| compound | space group | system | functional | remark | result | expt. |
|---|---|---|---|---|---|---|
| (20-1) monoclinic Zn3Ga10GeAs14 surface | C2 | - | DFT (r2SCAN) | - | work function 5.2 eV | - |
| vysotskite (PdS) | P42/m | - | DFT (r2SCAN) | - | computed band gap 0.2 eV | band gap 1.6 eV |
| trigonal Ti2In2O | P-3m1 | - | r²SCAN+rVV10 | - | density 6.94 g/cm³; energy above competing phases 226 meV/atom; cohesive energy 4.68 eV/atom; states at Fermi level 0.73 per eV per atom | - |
| MnAt2 | P-3m1 | - | r²SCAN+rVV10 | - | exfoliation energy 14.2 meV/Å² | - |
| trigonal Bi2S | P-3m1 | - | r²SCAN+rVV10 | - | surface energy of the lowest termination of the easiest face 0.15 J/m²; work function of the lowest termination of the easiest face 5.25 eV | - |
| Ba6SnO2 | C2/m | - | r²SCAN+rVV10 | the magnetic order is undecided | net magnetic moment 0.2 μB per atom | - |
| monoclinic Ca3In4O9 | C2/m | - | r²SCAN+rVV10 | - | density 5.89 g/cm³; energy above competing phases 21 meV/atom; cohesive energy 5.11 eV/atom | - |
| (112) tetragonal Ac3Ni4Rh2B6C3 surface | I4/mmm | ISPIN = 1 | DFT (PBEsol) | - | work function 3.3 eV | - |
| ScPd3 | P63/mmc | (30-31) surface | DFT (r2SCAN) | - | work function 4.4 eV | - |
| Ac3Pd12ThS16 | Fm-3 | (211) surface | RPBE | - | adsorption energy of O by RPBE 0.60 eV; adsorption energy of CO by RPBE -0.82 eV; adsorption energy of O less that of CO by RPBE 1.42 eV | - |
| (10-11) hexagonal Hf2TaAlC2 surface | P63/mmc | - | DFT (r2SCAN) | - | surface energy 2.2 J/m² | - |
| Sr3As2O6 | R-3m | - | DFT (r2SCAN) | - | bulk modulus 75 GPa | - |